Pt2Ni6Ge3Si5 (space group No. 6) by PBEsol → D(E) averaged from about 0.4 eV below to about 0.4 eV above E_F 0.312 states/eV per atom
(100)-oriented Hf4RuRh3 surface (space group No. 139), 6.8 Å film by HISS → vacuum work function 4.24 eV
Mg2PtSn (space group No. 123) by PBEsol → bulk modulus B 72 GPa
SrPd2In (space group P63/mmc), (10-10) surface, 7.9 Å film by MS1 (remark: doubtful) → D(E) averaged from about 0.2 eV below to about 0.2 eV above E_F 0.518 states/eV per atom
BaAgSi (space group No. 71), neutral V(Ba), 24-atom cell, from the pure elements by HSE06 (remark: doubtful: it includes the strain energy of another functional's geometry) → energy of formation 2.94 eV
Sc6AlN7 (space group I4/mmm), C substituting for N (site 2 of 4), 14.3% C by HSE06 → theoretical energy separation between the highest filled and lowest empty states 0.000 eV
Mn2FeGe3 (space group No. 65) by HSE06 → D(E) averaged from about 0.4 eV below to about 0.4 eV above E_F 0.343 states/eV per atom, spin polarization near E_F 7.06 %, largest atomic spin magnetic moment 3.256 μ_B
In3Al2NP4 (space group No. 8) by PBEsol (remark: without LO-TO splitting) → highest optical phonon frequency at Γ 657 1/cm